DFT results

[HLE16] BaCdBiF, (100) film, about 9 Å thick (on the ordered crystal's own axes), with Sb for the outermost Bi: conduction band minimum below the vacuum level = 2.51 eV
[SevenNet-0 (machine-learned potential)] orthorhombic Ag3Co5 (Imm2): average volume per atom = 13.7 Å³/atom
[r2SCAN+D3(BJ)] monoclinic ScSbO4 (001) surface (P2_1/c), 13.2 Å film: IP = 7.13 eV
[BEEF-vdW] orthorhombic Sn2Zn2La3 (Immm), neutral Sn self-interstitial, 35-atom cell (remark: doubtful: a label or description may not fit the structure that was computed): DOS within ~0.4 eV of EF = 0.782 states/eV per atom